Simulation summary

According to PBEsol+D3(BJ), epsilon-Cu₃Sn(100) surface (space group #59) (film thickness 8.5 Å) has a work function Φ of 4.66 eV.

At the WC level, Co₂FeNi(100) surface (space group #119) (film thickness 5.2 Å) shows a magnetic moment per atom of 1.72 μB per atom.